Computed values

MnGa [P213] by SCAN -> density of states within about 0.2 eV of the Fermi energy 0.676 states/eV per atom, spin polarization ratio near the Fermi energy -75.02 %, maximum spin magnetic moment on a single atom 3.323 μ_B
La2CuZnSi2 [P-6m2] by OFR2 -> density of states within about 0.2 eV of the Fermi energy 0.792 states/eV per atom
AgRhSe2 [R3m], fixed KRhSe2 cell by DFT-PBEsol -> density of states within about 0.2 eV of the Fermi energy 0.271 states/eV per atom, Fermi velocity averaged over the Fermi surface 2.157 10⁵ m/s
MgNiAgIn [F-43m] by DFT-r2SCAN -> density of states within about 0.2 eV of the Fermi energy 0.374 states/eV per atom, Fermi velocity averaged over the Fermi surface 9.058 10⁵ m/s, direction-averaged ωp 7.106 eV, orientationally averaged ρλ figure of merit 9.100 10⁻¹⁶ Ω m²
Fe2Ni3Pt [P4/mmm] by rev-vdW-DF2 -> density of states within about 0.2 eV of the Fermi energy 1.084 states/eV per atom, spin polarization ratio near the Fermi energy -51.91 %, maximum spin magnetic moment on a single atom 2.634 μ_B
CoNiZnGe [I-4m2] by PBEsol+SOC -> density of states within about 0.2 eV of the Fermi energy 0.590 states/eV per atom
ZrAgNi4 [F-43m] by vdW-DF3-opt2 -> density of states within about 0.2 eV of the Fermi energy 0.658 states/eV per atom
CuS [Pmmn] by rVV10 -> density of states within about 0.2 eV of the Fermi energy 0.991 states/eV per atom, Fermi velocity averaged over the Fermi surface 3.208 10⁵ m/s
TaVN [P31m] by DFT-PBEsol -> density of states within about 0.2 eV of the Fermi energy 0.422 states/eV per atom, polycrystalline shear modulus in the Voigt-Reuss-Hill approximation 156.8 GPa, polycrystalline Young's modulus (Hill) 398.9 GPa, elastic modulus C11 497.2 GPa, elastic modulus C12 179.4 GPa, elastic modulus C13 197.2 GPa
MoRhCu [Imm2] by DFT-HSE06 -> density of states within about 0.2 eV of the Fermi energy 0.469 states/eV per atom, Fermi velocity averaged over the Fermi surface 5.900 10⁵ m/s, polycrystalline shear modulus in the Voigt-Reuss-Hill approximation 107.6 GPa, polycrystalline Young's modulus (Hill) 282.8 GPa, isotropic Poisson ratio (VRH) 0.314, longitudinal wave velocity of the polycrystalline aggregate 6.063 km s⁻¹
Nb2MoZn [P4/mmm], -1.5% uniaxial strain along [110] by PBEsol+SOC -> density of states within about 0.2 eV of the Fermi energy 0.497 states/eV per atom
Ir5LiAl4 [P4/mmm] by DFT-HSE06 -> density of states within about 0.2 eV of the Fermi energy 0.149 states/eV per atom